First-principles data

intermetallic La₄Cu₂Sn₅ [C2/m, #12], 119Sn Mössbauer spectrum | r²SCAN | mean isomer shift δ with respect to CaSnO₃ or SnO₂ 1.96 mm/s